Simulation summary

The iron–fluorine complex (Fe_Ga–F_i) in wurtzite gallium(III) nitride in P63mc (spin state with total moment 3 μB for defect charge +1 and 4 μB for defect charge 0, metastable form of the defect at charge 0) was studied in HSE06 + one-dimensional multiphonon theory (remark: the same atoms are lower as another defect; may be a broken-symmetry spin state; the pair isn't bound at some charges; such values missed their lab check badly, and real capture can be far faster), where its direct multiphonon capture cross-section at 300 K (hole capture at charge 0) equals 5.3e-15 cm², its direct multiphonon capture cross-section at 150 K (hole capture at charge 0) equals 5e-15 cm², its direct multiphonon capture cross-section at 450 K (hole capture at charge 0) equals 5.4e-15 cm², its direct multiphonon capture coefficient at 300 K (hole capture at charge 0) equals 5.4e-08 cm³/s and its activation energy of the capture cross-section near 300 K (hole capture at charge 0) equals 0.00 eV.